Formula & Symmetry & Case & Theory & Remark & Total magnetization of the cell [μB] & Maximum site-projected spin moment [μB] \\
\hline
Cl₂Cu₂O₅Te₂ & P-4 & sulfur-on-chlorine substitution, site fraction 1/8 & r2SCAN+D4 & not the ground state & 7 & 0.661 \\
cubic CuO₄Rh₂ & - & phosphorus-on-oxygen substitution, site fraction 1/16 & HSE03 & - & 3 & 0.703 \\